Computed values

At the GGA-PBEsol level, TaNb3As2P2 (Pmm2) (-3.6% biaxial strain in the (001) plane, other dimensions held) shows an energy relative to the unstrained cell of 71.97 meV/atom and a mean in-plane stress, positive in tension of -20.88 GPa.
At the GGA-PBEsol level, InGaAlSb3 (Imm2) (+0.5% uniaxial strain along [001]) shows an energy relative to the unstrained cell of 0.119 meV/atom and a uniaxial stress, positive in tension of 0.240 GPa.
At the PET-OMat-S (machine-learned potential) level, rhombohedral PdCo<sub>3</sub> (R-3m, No. 166) ((0001) biaxial strain, ε = -1.5%) shows an energy relative to the unstrained cell of 7.470 meV/atom and a mean in-plane stress, positive in tension of -6.764 GPa.
At the SevenNet-0 (machine-learned potential) level, Cu2PbO2 (C2/c) (-0.75% biaxial strain in the (010) plane) shows an energy relative to the unstrained cell of 0.444 meV/atom and a mean in-plane stress, positive in tension of -0.615 GPa.
According to GGA-PBE, tetragonal ZrO<sub>2</sub> ((110) biaxial strain, ε = +3%) has an energy relative to the unstrained cell of 19.60 meV/atom and a mean in-plane stress, positive in tension of 8.753 GPa.
According to GFN1-xTB (tight binding), trigonal Sn<sub>2</sub>Ge<sub>5</sub>Si<sub>5</sub> (P3m1, No. 156) (uniaxially strained by +3% along [11-20]) has an energy relative to the unstrained cell of 4.876 meV/atom and a uniaxial stress, positive in tension of 2.193 GPa.
At the PET-OMat-S (machine-learned potential) level, Ni4AgCuSn2 (R-3m) (+2.4% uniaxial strain along [1-100], other dimensions held) shows an energy relative to the unstrained cell of 5.196 meV/atom and a uniaxial stress, positive in tension of 4.747 GPa.
According to GGA-PBEsol, tetragonal NbZrSi<sub>2</sub>O<sub>8</sub> (I-4m2, No. 119) ((110) biaxial strain, ε = -1.5%) has an energy relative to the unstrained cell of 4.860 meV/atom and a mean in-plane stress, positive in tension of -4.703 GPa.
At the GGA-PBE level, Si2GeSn (P3m1) (+0.75% uniaxial strain along [11-20]) shows an energy relative to the unstrained cell of 0.457 meV/atom and a uniaxial stress, positive in tension of 0.840 GPa.
According to PET-OMat-S (machine-learned potential), HgZn3S4 (P3m1) (+2.25% shear strain between [1-100] and [11-20]) has an energy relative to the unstrained cell of 0.850 meV/atom and a shear stress of 0.567 GPa.
At the PBE+D3(BJ) level, CuAu-ordered InGaSb<sub>2</sub> ((001) biaxial strain, ε = +1%) shows an energy relative to the unstrained cell of 1.191 meV/atom and a mean in-plane stress, positive in tension of 0.607 GPa.
According to MEAM (force field), tetragonal MnFeCo<sub>6</sub> (P4/mmm, No. 123) (uniaxial ε_[110] = -2.4%, ε<sub>⊥</sub> = 0) has an energy relative to the unstrained cell of 7.041 meV/atom and a uniaxial stress, positive in tension of -8.668 GPa.